Simulation summary

When a pair made of a substitutional Ga impurity at the Si site and a substitutional P impurity at the C site in 4H-SiC (4H phase, charge state 0, on the C site coordinated by 4 Si at 1.89 Å and the Si site coordinated by 4 C at 1.89 to 1.90 Å) is calculated with r2SCAN (remark: such values missed their lab check), the initial-state EB(defective) − EB(pristine) for Si 2p, averaged over 2 atoms 3.8 Å from the defect center is -0.21 eV, the initial-state EB(defective) − EB(pristine) for C 1s, averaged over 2 atoms 4.1 Å from the defect center is 0.09 eV and the C 1s initial-state CLS (binding-energy scale, perfect-crystal reference) of one atom at a distance of 5.3 Å from the defect centre is -0.18 eV.